{"compound": "Ru4GeSi3", "space_group": "#146", "method": "MACE-MPA-0 (machine-learned potential)", "lowest optical phonon at the zone centre (negative if imaginary) [cm⁻¹]": 118.9}
{"compound": "Sn2N2S", "space_group": "#194", "method": "PET-MAD-S 1.6 (machine-learned potential)", "lowest optical phonon at the zone centre (negative if imaginary) [cm⁻¹]": -37.47}
{"compound": "Sn2SSe", "space_group": "R-3m", "system": "-1% biaxial strain in the (11-20) plane", "method": "DFT (PBEsol)", "lowest optical phonon at the zone centre (negative if imaginary) [cm⁻¹]": 32.48}
{"compound": "γ-titanium monohydride", "space_group": "#131", "system": "(001) in-plane biaxial strain of -2.4%", "method": "WC", "lowest optical phonon at the zone centre (negative if imaginary) [cm⁻¹]": 207.8}
{"compound": "L12 ScIr3", "system": "same cell size and shape as ScPt3", "method": "PET-OMat-S (machine-learned potential)", "lowest optical phonon at the zone centre (negative if imaginary) [cm⁻¹]": 92.55}
{"compound": "SnSiO4", "space_group": "#65", "system": "(001) in-plane biaxial strain of +0.8%", "method": "rigid-ion Morse (force field)", "lowest optical phonon at the zone centre (negative if imaginary) [cm⁻¹]": -211.4}
{"compound": "Zn4GeSi3As8", "space_group": "P-4", "method": "MACE-MPA-0+D3(BJ) (machine-learned potential)", "lowest optical phonon at the zone centre (negative if imaginary) [cm⁻¹]": 61.06}
{"compound": "Ba2LaSbO6", "space_group": "#148", "system": "(0001) in-plane biaxial strain of +2%", "method": "PET-OMat-S (machine-learned potential)", "lowest optical phonon at the zone centre (negative if imaginary) [cm⁻¹]": 64.91}
{"compound": "Ru3Ni5Ge2Si2", "space_group": "P3m1", "method": "PET-OMat-S (machine-learned potential)", "lowest optical phonon at the zone centre (negative if imaginary) [cm⁻¹]": 65.32}
{"compound": "hcp ruthenium", "method": "GFN1-xTB (tight binding)", "lowest optical phonon at the zone centre (negative if imaginary) [cm⁻¹]": 158.8}
{"compound": "CdZnS2", "space_group": "#156", "method": "SevenNet-l3i5 (machine-learned potential)", "lowest optical phonon at the zone centre (negative if imaginary) [cm⁻¹]": 53.07}
{"compound": "InCuGa2O4", "space_group": "#187", "method": "DFT (PBE)", "lowest optical phonon at the zone centre (negative if imaginary) [cm⁻¹]": 48.35}
{"compound": "Pb2GaNbO6", "space_group": "#123", "method": "SevenNet-l3i5 (machine-learned potential)", "lowest optical phonon at the zone centre (negative if imaginary) [cm⁻¹]": -157.2}
{"compound": "NiAgCuAl", "space_group": "#216", "method": "DFT (PBE)", "lowest optical phonon at the zone centre (negative if imaginary) [cm⁻¹]": 170.2}
{"compound": "MgZnO2", "space_group": "#26", "system": "under uniaxial strain of +1.6% in the [100] direction", "method": "rigid-ion Morse (force field)", "lowest optical phonon at the zone centre (negative if imaginary) [cm⁻¹]": 100.7}
{"compound": "Hg5Se4Te", "space_group": "#119", "system": "+2% strain along the [001] axis, no transverse cell relaxation", "method": "DFT (PBEsol)", "lowest optical phonon at the zone centre (negative if imaginary) [cm⁻¹]": 17.48}